Calculated properties

Within PBEsol, the band of the O-H stretch of hydrogen-bonded OH bonded to Si (the lower in wavenumber of 2 such; one mode per cell) at the reacting site after the step O-SiMe3* + SiH2(NEt2)2 → O-SiH2(NEt2)* + SiMe3(NEt2) (earlier: SiMe3(NMe2) binds at O-H and loses NMe2 as HNMe2) on α-cristobalite SiO2(101) surface with 4.9 single silanol groups per nm² (cell area 1.6 nm²) (remark: the product may have lower forms) is found to have a mean length of the stretching bonds of 1.041 Å.

Within rev-vdW-DF2, the band of the symmetric Hf-O stretch of O bonded to two Hf (one mode per cell) at the reacting site after the step HfCl3* → HfCl2* + Cl* (earlier: HfCl4 dissociates at its bond to Cl) on clean (-111) surface of HfO2 in the monoclinic phase (cell area 1.3 nm²) (remark: the product may have lower forms) is found to have a mean length of the stretching bonds of 1.974 Å.

The band of the symmetric C-H stretch of CH3 bonded to Si (one mode per cell) at the reacting site before the step Cl* + SiMe3* → SiMe3Cl (earlier: SiMe3Cl dissociates at its bond to Cl) on pristine Mo(110) (cell area 1.1 nm²) was studied in rev-vdW-DF2, where its mean length of the stretching bonds equals 1.104 Å.

The band of the Ru-O stretch of O bonded to Hf and three Ru (3 modes per cell) at the reacting site after the step Hf(NMe2)4 → Hf(NMe2)3* + NMe2* on Ru(0001), with a quarter layer of O in hcp hollows (2×2) (1.0 nm² cell) was studied in r2SCAN+rVV10 (remark: the product may have lower forms), where its mean length of the stretching bonds equals 2.095 Å, its Cartesian force constant between the bond's two atoms (along the bond) equals 6.5 eV/Å² and its share of the named motion in the band equals 47 %.

The band of the antisymmetric Si-Cl stretch of Cl bonded to Si (2 modes per cell) at the reacting site after the step O-Si(SiCl3)Cl2* + H2O → O-Si(SiCl3)Cl(OH)* + HCl (earlier: Si2Cl6 binds at O-H and loses Cl as HCl; SiCl3 = trichlorosilyl) on amorphous InGaZnO4 with 6.9 OH per nm² (1.2 nm² cell) was studied in rev-vdW-DF2 (remark: one small patch, and a learned potential made the glass; the product may have lower forms), where its mean length of the stretching bonds equals 2.063 Å.

The band of the C-C stretch of CH3 bonded to C (mixed with the N-C stretch of CH2 bonded to C and N; Si-N stretch of NH bonded to Hf and Si; the lower in wavenumber of 2 such; 2 modes per cell) at the reacting site after the step N-H* + Hf(NEtMe)4 → N-Hf(NEtMe)3* + HNEtMe on β-Si3N4(0001) with 6.0 NH2 and 6.0 NH per nm² (1.5 nm² cell) was studied in PBEsol (remark: the product may have lower forms), where its mean length of the stretching bonds equals 1.526 Å.

Within PBEsol, the band of the Si-H stretch of SiH bonded to three Si (one mode per cell) at the reacting site after the step Ge2H6(g) → Ge2H5* + H* (at neighbouring atoms of two dimers in one row (bare Si and bare Ge)) on silicon (001) (clean, 2x1 reconstruction) (cell area 2.4 nm²) (remark: the product may have lower forms) is found to have a mean length of the stretching bonds of 1.511 Å.

The band of the antisymmetric Ru-C stretch of CH bonded to two C and Ru (the lower in wavenumber of 2 such; one mode per cell) at the reacting site after the step Ru(EtCp)2 → C14H17Ru* + H* (Ru(EtCp)2 dissociates at a C-H bond of an ethyl's CH3) on pristine Ir(111) (cell area 1.0 nm²) was studied in r2SCAN+rVV10 (remark: the product may have lower forms), where its mean length of the stretching bonds equals 2.181 Å and its Cartesian force constant between the bond's two atoms (along the bond) equals 6.4 eV/Å².